Simulation summary

## hexagonal La2O3 (P-3m1, No. 164), La-site Hf adjacent to La-site Hf, q = 0, 4-fold coordinated O site, host O–La bond lengths 2.37–2.45 Å
r²SCAN results
remark: such values missed their lab check, which had only other elements
initial-state La 3d binding-energy shift from the perfect crystal (mean over 2 atoms 2.8 Å from the defect's centre): 0.18 eV
initial-state La 3d binding-energy shift from the perfect crystal (one atom 4.0 Å from the defect's centre): 0.03 eV
initial-state La 3d binding-energy shift from the perfect crystal (one atom 5.7 Å from the defect's centre): -0.38 eV
initial-state La 3d binding-energy shift from the perfect crystal (one atom 5.8 Å from the defect's centre): -0.38 eV